DFT results

SCAN+rVV10 gives Mg2STe (space group I-42d, No. 122) a volume of 27 Å³ per atom.

DFT-r2SCAN predicts that Pb2SiGe3 (space group Cm, No. 8) (remark: without LO-TO splitting) has a highest zone-center phonon of 364 cm⁻¹.

r²SCAN+D3(BJ)-ATM gives FrRbK2OBr2 (space group I4mm) (on the lattice of FrRbK2OI2) a static dielectric constant of 9.

DFT-PBEsol predicts that Sc3GaN4 (space group I4/mmm) (at 5 GPa) has a lowest optical phonon at the zone centre (negative if imaginary) of 127.3 cm⁻¹.

optPBE-vdW gives Fr2MoAgBr6 (space group Fm-3m) a magnetic moment of 0.3 μB per atom.

DFT-PBEsol gives In5GaP6 (space group P-4m2, No. 115) a hole mass (harmonic mean over directions) of 0.130 m_e, a shear modulus (Hill average) of 34.51 GPa, a Young's modulus (Hill average) of 88.79 GPa, an elastic constant C11 of 122.2 GPa and an elastic constant C12 of 30.84 GPa.

DFT-PBEsol predicts that Pd2InHf (space group P4/mmm) has a volume of 18 Å³ per atom.

DFT-HSE06 gives TiGe2 (space group Fddd) (on the lattice of TiSi2) a density of states within about 0.2 eV of the Fermi level of 0.246 states/eV per atom.

DFT-PBEsol predicts that Li2CuAsS4 (space group I-42m, No. 121) (remark: without LO-TO splitting) has a highest zone-center phonon of 406 cm⁻¹.

DFT-r2SCAN gives Sc2RuPt (space group P4/mmm, No. 123) (+1% biaxial strain in the (100) plane) a volume of 17 Å³ per atom.

DFT-r2SCAN gives Pb3CdS2Se2 (space group R3m, No. 160) (+3.6% shear strain between [11-20] and [1-100]) a lowest optical phonon at the zone centre (negative if imaginary) of 28.40 cm⁻¹.

DFT (LDA) gives TaVB4 (space group P6/mmm, No. 191) a formation energy of -0.8 eV per atom.